Calculated properties

Crystal	Symmetry	Functional	Atomic volume [Å^3/atom]
MnPd5	#65	mBEEF	14.7
ordered CdGeP0.5Sb0.5As	#5	MS0	25.9